Computed values

Formula	Case	Theory	Remark	Log10 of the gas pressure in bar (25 °C)	Log10 of the gas pressure in bar (100 °C)	Log10 of the gas pressure in bar (400 °C)
one additional H atom incorporated in an amorphous Ti₆₀Ni₄₀ matrix	avg. over cells, lowest-energy site occupancy 1/2, equilibrium with H₂ (ideal gas)	r2SCAN	this method missed its lab check on diffusion barriers; a learned potential made the glass	-18.5	-13.4	-4.2